DFT results

HSE06+D3(BJ) gives BiSbAlS4Br (Cm) (-0.8% biaxial strain in the (001) plane) a computed minimum vertical band gap of 2.223 eV, an E_strained − E_unstrained of 0.923 meV atom⁻¹ and an average in-plane stress (tensile positive) of -0.861 GPa.